Simulation summary

| Crystal | Symmetry | Functional | Computed bandgap energy [eV] |
|---|---|---|---|
| L10 AuCu | P4/mmm, No. 123 | WC | 0.00 |